Calculated properties

r2SCAN gives an O atom (bonded to 2 Ga and 1 Zn; 2.77 Å from the defect) at an O vacancy (charge 0; the missing O was bonded to 2 Ga and 2 Zn; nearest metals Ga at 1.6 Å, Ga at 1.8 Å, Zn at 2.5 Å, Zn at 2.6 Å and Zn at 2.8 Å) in non-crystalline Ga-Zn oxide of metal composition Ga:Zn = 2:1 (remark: such values missed their lab check; a learned potential made the glass) a C_Q(¹⁷O) of -3.86 MHz and an EFG asymmetry parameter η of 0.52.

optB88-vdW//rev-vdW-DF2 gives CH$_3$OH* → CH$_2$OH* + H* on acac-precovered Ru(10-15) (1.8 acac/nm²) (1.69 nm² cell, acac: acetylacetonate) (remark: the same calculation in rev-vdW-DF2 missed its lab check on clean surfaces' barriers; the clean surface's cell may differ in width) a change in apparent activation energy relative to the clean surface, both measured from the gas phase of 0.05 eV.

r²SCAN+rVV10 on rescaled PBEsol geometries gives a step-edge kink (close-packed B step with triangular microfacets) on the (111) facet of cubic aluminium (Al) in Fm-3m (unreconstructed, from the vicinal (9 11 5) surface with kinks 7.1 Å apart and terraces 8.2 Å wide) (remark: this method missed its lab check; not converged with the slab's thickness or the k-mesh) a kink creation energy of 107 meV, an average thermal kink spacing estimated at 25 °C for non-interacting kinks of 9.6 nm, an average thermal kink spacing estimated at 200 °C for non-interacting kinks of 2.3 nm and an average thermal kink spacing estimated at 400 °C for non-interacting kinks of 1.2 nm.

r2SCAN gives the recoil ejection of NH from the surface of initially bare β-Si3N4(10-10), then modified (added HF: 0.8 per nm²) (kick along the outward normal to the group NH as a whole, which has 2 N-Si bonds to the surface and whose N lies 2.06 Å below the highest atom, 1.32 nm² cell at 0 K) (remark: not checked against measurements) an energy to remove a neutral NH fragment to infinity without any relaxation of 7.03 eV.

PBEsol ΔSCF on HSE06 geometries gives a C atom (bonded to 1 F at 1.48 Å and 3 Si at 1.88 to 1.90 Å; bonded to the added F; 1.1 Å into the 4H-SiC from the interface at the C face (000-1) of 4H-SiC) at a C dangling bond (backed by three Si) with added F (charge 0; 0.4 Å into the 4H-SiC from the interface at the C face (000-1) of 4H-SiC) in a stack of Al2O3 on 4H-SiC(0001) (remark: atoms' shifts narrowly missed their lab check; one small model of the interface; includes a wider rearrangement of the stack) a C 1s core-level shift relative to the mean binding energy inside defect-free 4H-SiC of 2.27 eV, an initial-state term of the C 1s XPS chemical shift, measured from the mean peak position within the 4H-SiC of the defect-free model of 1.95 eV and a final-state contribution to the C 1s core-level shift relative to the mean line inside defect-free 4H-SiC of 0.32 eV.

transition-state theory on r²SCAN+rVV10 gives the reaction O-H* + O-SnMe3* → (O)2SnMe2* + CH4 (later ligand exchange; following O-H* + SnMe4 → O-SnMe3* + CH4; the grafted Sn is bonded to one O of the surface) on amorphous SiO$_2$ surface with 4.1 OH groups per square nanometer (1.45 nm² cell) (remark: this method missed its lab check on barriers; may be largely strain; one patch of a glass that a learned potential made) a decimal log of the per-second rate constant for surmounting the reaction barrier at 100 °C of -5.5, a decimal log of the per-second rate constant for surmounting the reaction barrier at 200 °C of -2.0, a decimal log of the per-second rate constant for surmounting the reaction barrier at 300 °C of 0.3 and a decimal log of the per-second rate constant for surmounting the reaction barrier at 400 °C of 1.9.

G0W0@ωB97X-D3(BJ)//ωB97X-D3(BJ) predicts that gaseous SbCl2I (name: dichloroiodoantimony) has an E$_B$ of occupied level 1 (numbered from the HOMO, degenerate levels grouped) of 10.0 eV.

HSE06 on r²SCAN geometries gives an In atom (bonded to 5 O; 3.58 Å from the defect) at interstitial H (charge -1; as a hydroxyl; nearest metals Zn at 2.6 Å, Zn at 2.7 Å, In at 2.7 Å, Ga at 3.0 Å and Zn at 3.2 Å) in a-In–Ga–Zn–O with cation ratio In:Ga:Zn = 2:1:2 (remark: such values missed their lab check, which had only other elements; a learned potential made the glass; it may ionize in a larger cell; metals trap two of the electrons, and in HSE06 such forms are almost never as stable as charge +1; includes a lasting rearrangement of the glass) an indium-115 quadrupolar coupling C_Q of -128 MHz.

LC-ωPBE-D3(BJ)/SMD//B3LYP-D4 gives the aqueous oxidation of the Si-Ge bond of Si(GeH3)2(OH)-GeH3 (a cluster model of SiGe) by H2SO5 (3 further explicit waters, etchant at 1 mol/L, its parts already together, multistep oxidation) (remark: this method missed its lab check; the change with temperature is unreliable; ωB97M-V's barriers for Ge and SiGe are far above those from measured etch rates) a log10 k (Eyring, per bond, k in s⁻¹, 80 °C, 1 M preassociated etchant) of -2.5 and a log10 k (Eyring, per bond, k in s⁻¹, 130 °C, 1 M preassociated etchant) of -1.7.

RPBE gives Ta at the Σ7(321)[-111] symmetric tilt GB in fcc Cu (1.05 solute atoms per nm²) (remark: the same calculation in r2SCAN missed its lab check) a solute segregation energy from its most stable site in bulk Cu to the most favourable segregation site (negative for exothermic segregation) of -0.59 eV.

HSE06 on r²SCAN geometries predicts that InGaZnO4 (R3m) with Sb on 11.1% of the Ga sites (1.4×10²¹ cm⁻³) (crystal with Ga and Zn in separate layers, periodic array of neutral dopants, at the undoped r2SCAN lattice, site symmetry m, no spin-orbit coupling) (remark: not checked against measurements; another form is close in energy, and other methods may prefer it) has a VBM energy of the doped crystal relative to the pristine VBM, after alignment at the host cores of 0.003 eV, a Bloch character retained by the valence band edge of 97 % and a fraction of the valence band edge state on antimony of 0.2 %.

r²SCAN+rVV10 predicts that the TiN/Al$_{0.67}$Sc$_{0.33}$N/TiN stack in short circuit ((0001)-oriented wurtzite film, Ti-terminated (111) electrodes) (8 cation planes thick, ordered alloy with zigzag chains of the rarer cation, rock-salt TiN strained to fit the film, abrupt single-domain model, with Mo in place of the metal of the electrode's first plane at its top interface, polarized away from the top interface, planes counted from the interface that the polarization points away from) (remark: not checked against measurements; the electrode is strained by up to 5.6%; an electrode reconstructed) has a mean Bader charge per cation in cation plane 1 of 2.17 e, a mean Bader charge per cation in cation plane 2 of 2.23 e, a mean Bader charge per cation in cation plane 3 of 2.23 e, a mean Bader charge per cation in cation plane 4 of 2.23 e, a mean Bader charge per cation in cation plane 5 of 2.23 e and a mean Bader charge per cation in cation plane 6 of 2.23 e.